Calculated properties

NaLiBa2F6 (R-3) | the RPA on formation and cohesion (on PBEsol's orbitals) | E_f (RPA): -3.61 eV per atom | cohesive energy E_coh from ACFDT-RPA: 4.56 eV per atom
RuFeSr2O6 (#139) | r2SCAN | volume per atom: 12.1 A^3/atom
KVF4 (Cmcm) | r2SCAN+U | largest site-resolved magnetic moment: 1.50 μ_B | magnetisation μ_0M: 0.00 T | lowest energy among non-FM spin configurations, referenced to FM: -18 meV per magnetic atom
CaGeO3 (#15) | r2SCAN | net spin moment: 0.00 Bohr magnetons per atom